CsRb3Se2 (P-4m2), on the lattice of CsRb3S2
functional: DFT-PBEsol
remark: without LO-TO splitting
maximum zone-center phonon frequency (no LO-TO splitting): 125 cm^-1

sodium potassium chloride (NaKCl2) (R-3m)
functional: PET-OMAD-S (machine-learned potential)
average volume per atom: 26.0 Å^3/atom

cesium sodium scandium selenide (CsNa2Sc3Se6) (Cm)
functional: PET-OMat-S (machine-learned potential)
bulk modulus K: 38 GPa

LuZn2SbSO5 (P1)
functional: r²SCAN+D3(BJ)
remark: doubtful: it includes the strain energy of another functional's geometry
formation energy from the elements: -1.97 eV per atom